When cleavage along a (111) plane doped with P at Si sites in Si (Fd-3m) (phosphorus sheet concentration 3.9/nm², equivalent to 1 in every 2 primitive planar cells, neutral supercell, split at an interlayer distance of 2.36 Å) is calculated with r²SCAN (remark: not checked against measurements; may depend on the slab's thickness; less certain, as the guest may lift the face's reconstruction), the relaxed ΔW_sep per P atom (bulk-to-surface E_seg, negative if embrittling) is -1.53 eV, the relative change in relaxed work of separation with respect to the pure crystal is -31.6 % and the relaxed cleavage energy (sum over both faces) is 2.07 J/m2.